Calculated properties

MS2 gives ZrNb₂H₄ [I4₁/a, tetragonal] (remark: doubtful: it includes the strain energy of another functional's geometry) a formation energy per atom of -0.37 eV atom⁻¹.

LDA predicts that Pt₂Se₃Te [P3̄m1, trigonal] (remark: doubtful: it includes the strain energy of another functional's geometry) has a formation energy per atom of -0.39 eV atom⁻¹.